DFT results

With r²SCAN, we obtain for ScZnN [#38] a heat of formation of -1.36 eV atom⁻¹. With r²SCAN, we obtain for Sc2SrSiO6 [#62] an average volume per atom of 13.4 A^3/atom. With r2SCAN+U, we obtain for Ni2CuO3 [#12] a maximum on-site magnetic moment of 1.64 μB and a μ_0M_s of 0.00 T. With r²SCAN, we obtain for Mn2Li2GeO5 [#4] a net magnetization of 0.00 μB per atom. Calculations on MoZr2GaN5 [#1] with r²SCAN yield a calculated density of 6.27 g/cm³, an E_hull (compound itself excluded from the hull) of 35 meV per atom, a cohesive energy per atom of 6.06 eV atom⁻¹ and a N(EF) of 0.03 per eV per atom. With r²SCAN, we obtain for WNbInN4 [#8] a calculated density of 8.49 g/cm³, an E_hull (compound itself excluded from the hull) of 127 meV per atom and a cohesive energy per atom of 5.65 eV atom⁻¹. With r²SCAN, we obtain for TiCa4O5 [#166] a heat of formation of -3.04 eV atom⁻¹. With r²SCAN, we obtain for SrIn2WTe6 [P-1] a calculated density of 5.04 g/cm³, an E_hull (compound itself excluded from the hull) of 49 meV per atom, a cohesive energy per atom of 3.45 eV atom⁻¹ and a N(EF) of 0.08 per eV per atom. With r2SCAN+rVV10, we obtain for the (100) surface of ordered MgTe0.75S0.25 [#25] a surface energy of 0.49 J m-2. With r2SCAN+rVV10, we obtain for Pb2InGaTe5 [P3m1] a calculated density of 6.52 g/cm³, an E_hull (compound itself excluded from the hull) of 72 meV per atom, a cohesive energy per atom of 3.08 eV atom⁻¹ and a N(EF) of 0.02 per eV per atom. Calculations on SnMn7 [#38] with r²SCAN yield a heat of formation of 0.00 eV atom⁻¹. Calculations on CdNbTi2C2 [#194] with r²SCAN yield a calculated density of 6.55 g/cm³, an E_hull (compound itself excluded from the hull) of -3 meV per atom, a cohesive energy per atom of 6.06 eV atom⁻¹ and a N(EF) of 0.45 per eV per atom. With HSE, we obtain for CaS3O9 [#5] a net magnetization of 0.00 μB per atom. Calculations on CoMgCuO3 [#14] with r2SCAN+U yield a calculated density of 5.61 g/cm³ and an E_hull (compound itself excluded from the hull) of 62 meV per atom. Calculations on NbGe3 [P21/c] with r²SCAN yield a calculated density of 6.80 g/cm³, an E_hull (compound itself excluded from the hull) of 89 meV per atom, a cohesive energy per atom of 4.68 eV atom⁻¹ and a N(EF) of 0.18 per eV per atom. Calculations on NiScAs [#216] with r2SCAN+rVV10 yield a calculated density of 6.16 g/cm³, an E_hull (compound itself excluded from the hull) of 19 meV per atom and a cohesive energy per atom of 5.15 eV atom⁻¹. Calculations on CoMo2As3 [#194] with r2SCAN+rVV10 yield an average volume per atom of 15.2 A^3/atom. Calculations on the (121) surface of NiFeSbAs [#31] with r²SCAN yield a surface energy of 0.85 J m-2. With r²SCAN, we obtain for V4SiS8 [F-43m] a heat of formation of -1.09 eV atom⁻¹. Calculations on YScO3 [Pnma] with r²SCAN yield a calculated density of 4.93 g/cm³, an E_hull (compound itself excluded from the hull) of 15 meV per atom and a cohesive energy per atom of 7.19 eV atom⁻¹. Experiment gives it a density of 4.931 g/cm³ (perovskite, from unit-cell volume). Calculations on AgSbSe [#164] with r2SCAN+rVV10 yield a calculated density of 6.82 g/cm³, an E_hull (compound itself excluded from the hull) of 62 meV per atom, a cohesive energy per atom of 2.99 eV atom⁻¹ and a N(EF) of 0.05 per eV per atom. With the RPA on the spins' coupling (on r2SCAN+U's orbitals), we obtain for rhombohedral FeBiO3 [#161] a RPA ferromagnetic stabilization energy of -190 meV per magnetic atom and a superexchange interaction via one bridging anion in the random-phase approximation of -31.7 meV. With r²SCAN, we obtain for Mn4AlC3 [P63/mmc] a net magnetization of 0.00 μB per atom. With r2SCAN+rVV10, we obtain for W2TiCoS6 [#173] a calculated density of 6.78 g/cm³, an E_hull (compound itself excluded from the hull) of 58 meV per atom, a cohesive energy per atom of 5.49 eV atom⁻¹ and a N(EF) of 0.08 per eV per atom.